## Ga₂GeO₅ in #58
r2SCAN results
ρ_calc: 4.94 g/cc
energy above the convex hull of competing phases: 14 meV per atom
cohesive energy Ec: 4.94 eV per atom
observed: density 4.98 g/cm³